First-principles data

compound	space group	system	functional	remark	result	measured
LaO (lanthanum monoxide)	Fm-3m	-	GGA-PBEsol	-	formation energy -2.96 eV atom⁻¹	-
L12 PtNi3	-	-	GGA-PBEsol	-	formation energy -0.07 eV atom⁻¹	-
Al3P2As(010) slab	Imm2	5.9 Å film	GGA-PBEsol	-	ionization potential 5.37 eV	-
Heusler MnRh2Sn(110) slab	-	6.6 Å film	DFT-LDA	-	workfunction 4.82 eV	-
1T-PtSe2	P-3m1	sheet, 3 layers	r²SCAN+rVV10	doubtful	density of states N(E) averaged over approximately EF ± 0.2 eV 0.120 states/eV per atom	-
ordered HgAl1.5In0.5Se4	C2	-	HSE06@PBE	-	calculated energy band gap 2.14 eV	-
ordered In0.5Al0.5P0.5Sb0.25As0.25	Pm	-	SevenNet-l3i5 (machine-learned potential)	-	mean atomic volume 26.5 Å³ per atom	-
beta-GaAlO3	C2/m	(001) surface, 11.2 Å film	PBE+D4	doubtful: it includes the strain energy of another functional's geometry	γ_surf 2.37 J/m²	-
ordered NbMoS1.5SeTe1.5	Pm	-	rev-vdW-DF2	-	density of states N(E) averaged over approximately EF ± 0.4 eV 0.451 states/eV per atom; ΔE_mix vs. Pm Mo4S3Se2Te3 and Pm Nb4S3Se2Te3 -14.82 meV/atom	-
Hf2ZrSe6	C2/m	two-dimensional crystal, 1 layer	DFT-LDA	-	EA 5.33 eV	-
PbSnTe2	P4/mmm	(110) surface, 13.0 Å film	PET-OMAD-S (machine-learned potential)	-	γ_surf 0.19 J/m²	-
hcp yttrium(11-20) slab	P63/mmc	9.0 Å film	r²SCAN	-	workfunction 3.05 eV	Y (P63/mmc): work function = 3.2 eV (polycrystal)